Calculated properties

With PBEsol, we obtain for CdAu<sub>2</sub>Sr (R-3m, No. 166) an elastic stiffness constant C<sub>13</sub> of 29.79 GPa, an elastic stiffness constant C<sub>33</sub> of 54.97 GPa, an elastic stiffness constant C<sub>44</sub> of 20.98 GPa, a direction-averaged Drude plasma frequency of 5.936 eV, an intraband plasma frequency ω<sub>p</sub> (E ∥ ab) of 6.749 eV and an orientationally averaged ρλ figure of merit of 13.77 10⁻¹⁶ Ω m².
Calculations on Cd3Be2Se2Te3 (R3m) with PBEsol yield an elastic stiffness constant C<sub>13</sub> of 34.78 GPa, an elastic stiffness constant C<sub>33</sub> of 104.6 GPa, an elastic stiffness constant C<sub>44</sub> of 15.46 GPa, a Poisson's ratio ν<sub>H</sub> in the Hill approximation of 0.342, a longitudinal wave speed c<sub>L</sub> in a polycrystal of 3.627 km s⁻¹ and a polycrystalline transverse sound velocity of 1.779 km s⁻¹.
Calculations on PbBaSSe (R3m, No. 160) with PBEsol yield an elastic stiffness constant C<sub>13</sub> of 39.54 GPa, an elastic stiffness constant C<sub>33</sub> of 70.72 GPa, an elastic stiffness constant C<sub>44</sub> of 38.79 GPa, a Poisson's ratio ν<sub>H</sub> in the Hill approximation of 0.283, a longitudinal wave speed c<sub>L</sub> in a polycrystal of 3.625 km s⁻¹ and a polycrystalline transverse sound velocity of 1.994 km s⁻¹.
Calculations on AgAuSc (I4mm, No. 107) with PBEsol yield an elastic stiffness constant C<sub>13</sub> of 86.38 GPa, an elastic stiffness constant C<sub>33</sub> of 217.7 GPa, an elastic stiffness constant C<sub>44</sub> of 59.59 GPa and a Poisson's ratio ν<sub>H</sub> in the Hill approximation of 0.327.
Calculations on Mn4Pd3Ni (P4/mmm) with PBEsol yield an elastic stiffness constant C<sub>13</sub> of 146.7 GPa, an elastic stiffness constant C<sub>33</sub> of 195.7 GPa, an elastic stiffness constant C<sub>44</sub> of 98.95 GPa, a max. atomic spin moment m<sub>s</sub> of 3.943 Bohr magnetons, a Poisson's ratio ν<sub>H</sub> in the Hill approximation of 0.332 and a longitudinal wave speed c<sub>L</sub> in a polycrystal of 5.118 km s⁻¹.
With HSE06, we obtain for PbMnY (P6<sub>3</sub>/mmc, No. 194) an elastic stiffness constant C<sub>13</sub> of 35.19 GPa, an elastic stiffness constant C<sub>33</sub> of 92.04 GPa, an elastic stiffness constant C<sub>44</sub> of 49.65 GPa, a max. atomic spin moment m<sub>s</sub> of 4.574 Bohr magnetons, a Poisson's ratio ν<sub>H</sub> in the Hill approximation of 0.225 and a longitudinal wave speed c<sub>L</sub> in a polycrystal of 3.753 km s⁻¹.
Calculations on InSb<sub>2</sub>O<sub>4</sub>Br (P4/mmm, No. 123) with LDA yield an elastic stiffness constant C<sub>13</sub> of 45.01 GPa, an elastic stiffness constant C<sub>33</sub> of 98.69 GPa, an elastic stiffness constant C<sub>44</sub> of 33.32 GPa, a Poisson's ratio ν<sub>H</sub> in the Hill approximation of 0.281, a longitudinal wave speed c<sub>L</sub> in a polycrystal of 4.757 km s⁻¹ and a polycrystalline transverse sound velocity of 2.624 km s⁻¹.
With PBEsol, we obtain for ZrBi<sub>2</sub>PbO<sub>6</sub> (R3, No. 146) an elastic stiffness constant C<sub>13</sub> of 58.40 GPa, an elastic stiffness constant C<sub>33</sub> of 71.46 GPa, an elastic stiffness constant C<sub>44</sub> of 24.27 GPa, a Poisson's ratio ν<sub>H</sub> in the Hill approximation of 0.416, a longitudinal wave speed c<sub>L</sub> in a polycrystal of 3.430 km s⁻¹ and a polycrystalline transverse sound velocity of 1.298 km s⁻¹.